Calculated properties

When a gain peak (mostly the Sn-H stretch of SnH3 bonded to Ge) in the infrared difference spectrum (after less before, reacting groups only, field normal to the surface, 20 cm-1 line width) of the step SnH4(g) → SnH3* + H* (at neighbouring atoms of two dimers in one row (bare Ge and bare Ge)) on adsorbate-free Si(001)-(2x1) (slab model with a cell area of 2.4 nm²) is calculated with r2SCAN+rVV10 (remark: not checked against measurements; the product may have lower forms), the per-cell gain in infrared absorption intensity, given as that of one equally tall line is 28 km/mol.